DFT results

r2SCAN+rVV10 gives SbClF8 (P-1, #2) an electric field gradient (EFG) Vzz at chlorine nuclei of -77.5 ×10²¹ V/m², a η of the EFG at Cl of 0.24, a Cl quadrupolar coupling constant CQ (absolute value) of 153 MHz and a Cl NQR frequency ν_NQR (highest line) of 77.3 MHz.
r²SCAN gives MgMn4Sn6 (I-42m, #121) a Mn quadrupolar coupling constant CQ (absolute value) of 37.2 MHz and a Mn NQR frequency ν_NQR (highest line) of 10.4 MHz.
r²SCAN gives Sc3Ni4Ge2Si2 (Immm, #71) a bulk modulus B of 145 GPa.
r2SCAN shifted to the HSE06 gap gives RaBi2F12 (P1, #1) an E_onset (direct absorption, α = 1/μm) of 4.87 eV, a calculated absorption onset energy minus bandgap of 0.20 eV, an E_onset (direct absorption, α = 10/μm) of 5.29 eV, an α at 589 nm (direct transitions only) of 0.00 per μm and a theoretical maximum power conversion efficiency of a 0.5 μm thick solar cell from direct absorption of 0.0 %.
r²SCAN gives strontium metavanadate (SrV2O6) (C2/m, #12) a C11 of 25.9 GPa, a C12 of 4.8 GPa, a C13 of 19.7 GPa, a C22 of 155 GPa, a C23 of 30.9 GPa and a C33 of 57.1 GPa.
r²SCAN predicts that Er3O2F5 (Pnma, #62) has a volume of 12.4 Å³ per atom.
r2SCAN shifted to the HSE06 gap gives BiGaO3 (R3c, #161) an E_onset (direct absorption, α = 1/μm) of 4.47 eV, a calculated absorption onset energy minus bandgap of 0.16 eV, an E_onset (direct absorption, α = 10/μm) of 4.61 eV, an α at 589 nm (direct transitions only) of 0.00 per μm and a theoretical maximum power conversion efficiency of a 0.5 μm thick solar cell from direct absorption of 0.0 %.
r²SCAN predicts that BaMg4AuZn2 (R-3m, #166) has an electric field gradient (EFG) Vzz at barium nuclei of -4.89 ×10²¹ V/m², a η of the EFG at Ba of 0.00, a Ba quadrupolar coupling constant CQ (absolute value) of 27.9 MHz, a Ba NQR frequency ν_NQR (highest line) of 14.0 MHz, an electric field gradient (EFG) Vzz at zinc nuclei of 1.42 ×10²¹ V/m² and a η of the EFG at Zn of 0.00.